Calculations on the gas-phase dissociation phenol → C6H5O (SMILES Oc1[c]cccc1) + H with PBE0-D3(BJ)//ωB97X-D3(BJ) (remark: not checked against measurements) yield a BDE at 0 K of 4.65 eV. Calculations on the gas-phase bond fission of HfO(OH) yielding Hf(OH) + O with ωB97M-V//ωB97X-D3(BJ) (remark: not checked against measurements) yield a BDE at 0 K of 7.16 eV. Calculations on the gas-phase dissociation Cu(acac)(NCMe) → Cu(NCMe) + acac (NCMe: acetonitrile, acac: acetylacetonato) with B2GP-PLYP-D3(BJ)//ωB97X-D3(BJ) (remark: not checked against measurements) yield a BDE at 0 K of 4.37 eV. Calculations on the gas-phase dissociation ZnMe(CH2tBu) → ZnMe + CH2tBu with r²SCAN-D4//ωB97X-D3(BJ) (remark: not checked against measurements) yield a BDE at 0 K of 2.80 eV. Calculations on the gas-phase bond fission of MoF₃Cl₂ yielding MoF₃Cl + Cl with B2GP-PLYP-D3(BJ)//ωB97X-D3(BJ) (remark: not checked against measurements) yield a BDE at 0 K of 2.50 eV. Calculations on (InF₃)2(g) → 2 InF₃(g) with PBE0-D3(BJ)//ωB97X-D3(BJ) (remark: not checked against measurements) yield a BDE at 0 K of 1.97 eV. With r²SCAN-D4//ωB97X-D3(BJ), we obtain for the gas-phase dissociation Ga(CH2Ph)Cl2 → GaCl2 + CH2Ph (remark: not checked against measurements) a BDE at 0 K of 2.40 eV. Calculations on the gas-phase dissociation PbBr3 → PbBr2 + Br with r²SCAN-D4//ωB97X-D3(BJ) (remark: not checked against measurements) yield a BDE at 0 K of 1.07 eV. With PBE0-D3(BJ)//ωB97X-D3(BJ), we obtain for the gas-phase bond fission of C₂H₅I yielding C₂H₅ + I (parent molecule: iodoethane) (remark: not checked against measurements) a BDE at 0 K of 2.32 eV. Calculations on the reaction AlCl(NH₃)(g) → AlCl(g) + NH₃(g) with r²SCAN-D4//ωB97X-D3(BJ) (remark: not checked against measurements) yield a BDE at 0 K of 0.51 eV. With B2GP-PLYP-D3(BJ)//ωB97X-D3(BJ), we obtain for the gas-phase dissociation GeCl(NH2) → Ge(NH2) + Cl (remark: not checked against measurements) a BDE at 0 K of 4.15 eV. Calculations on the gas-phase dissociation NiF(dmap) → Ni(dmap) + F (dmap: 1-dimethylamino-2-propoxo) with r²SCAN-D4//ωB97X-D3(BJ) (remark: not checked against measurements) yield a BDE at 0 K of 5.51 eV. Calculations on the gas-phase dissociation SnF4(SMe2) → SnF3(SMe2) + F with PBE0-D3(BJ)//ωB97X-D3(BJ) (remark: not checked against measurements) yield a BDE at 0 K of 4.50 eV. With ωB97M-V//ωB97X-D3(BJ), we obtain for the gas-phase bond fission of WF₃(NH₂) yielding WF₂(NH₂) + F (remark: not checked against measurements; a ground state's spin is unsure) a BDE at 0 K of 5.19 eV. Calculations on the gas-phase dissociation MoSCl → MoS + Cl with PBE0-D3(BJ)//ωB97X-D3(BJ) (remark: not checked against measurements) yield a BDE at 0 K of 4.37 eV. Calculations on the gas-phase bond fission of TaHCl₂ yielding TaCl₂ + H with ωB97M-V//ωB97X-D3(BJ) (remark: not checked against measurements; a ground state's spin is unsure) yield a BDE at 0 K of 3.15 eV. With r²SCAN-D4//ωB97X-D3(BJ), we obtain for the gas-phase dissociation In(NHMe)3 → In(NHMe)2 + NHMe (remark: not checked against measurements) a BDE at 0 K of 2.29 eV. Calculations on the gas-phase dissociation HNMe2 → NHMe + CH3 (parent molecule: dimethylamine) with B2GP-PLYP-D3(BJ)//ωB97X-D3(BJ) (remark: not checked against measurements) yield a BDE at 0 K of 3.34 eV. Calculations on the gas-phase bond fission of ClNO₂ yielding ClNO + O with ωB97M-V//ωB97X-D3(BJ) (remark: not checked against measurements) yield a BDE at 0 K of 3.02 eV. Calculations on the reaction TaCl₄(O₂CH)(g) → TaCl₄(g) + O₂CH(g) with ωB97M-V//ωB97X-D3(BJ) (remark: not checked against measurements) yield a BDE at 0 K of 4.21 eV. With ωB97M-V//ωB97X-D3(BJ), we obtain for the gas-phase dissociation GaMe(nPr) → GaMe + nPr (remark: not checked against measurements) a BDE at 0 K of 1.17 eV. Calculations on the gas-phase bond fission of TeHCl yielding TeH + Cl with B2GP-PLYP-D3(BJ)//ωB97X-D3(BJ) (remark: not checked against measurements) yield a BDE at 0 K of 2.40 eV. Calculations on the gas-phase dissociation SbHMe2 → SbHMe + CH3 with r²SCAN-D4//ωB97X-D3(BJ) (remark: not checked against measurements) yield a BDE at 0 K of 2.24 eV. With ωB97M-V//ωB97X-D3(BJ), we obtain for the reaction CHF₂OCH₃(g) → CHF₂(g) + OCH₃(g) (parent molecule: difluoromethyl methyl ether) (remark: not checked against measurements) a BDE at 0 K of 4.28 eV. Calculations on the gas-phase dissociation GaCl3(OMe2) → GaCl2(OMe2) + Cl with B2GP-PLYP-D3(BJ)//ωB97X-D3(BJ) (remark: not checked against measurements) yield a BDE at 0 K of 4.44 eV. Calculations on the gas-phase dissociation CH3CO → CMe + O (parent molecule: acetyl radical) with B2GP-PLYP-D3(BJ)//ωB97X-D3(BJ) (remark: not checked against measurements) yield a BDE at 0 K of 7.80 eV. With r²SCAN-D4//ωB97X-D3(BJ), we obtain for the gas-phase dissociation ZnMePh → ZnMe + Ph (remark: not checked against measurements) a BDE at 0 K of 3.30 eV. Calculations on the gas-phase dissociation WF5(OiPr) → WF4(OiPr) + F with ωB97M-V//ωB97X-D3(BJ) (remark: not checked against measurements) yield a BDE at 0 K of 4.86 eV. With r²SCAN-D4//ωB97X-D3(BJ), we obtain for the gas-phase dissociation SiHMe(OEt)2 → SiMe(OEt)2 + H (remark: not checked against measurements) a BDE at 0 K of 3.84 eV. Calculations on the gas-phase dissociation SbCl2(NMe2) → SbCl(NMe2) + Cl with r²SCAN-D4//ωB97X-D3(BJ) (remark: not checked against measurements) yield a BDE at 0 K of 3.52 eV. Calculations on the gas-phase dissociation Mo(PhEt)(CO) → Mo(CO) + PhEt (PhEt: ethylbenzene) with r²SCAN-D4//ωB97X-D3(BJ) (remark: not checked against measurements) yield a BDE at 0 K of 2.56 eV. Calculations on the gas-phase dissociation GeH2(thf) → GeH(thf) + H (thf: tetrahydrofuran) with ωB97M-V//ωB97X-D3(BJ) (remark: not checked against measurements) yield a BDE at 0 K of 3.01 eV.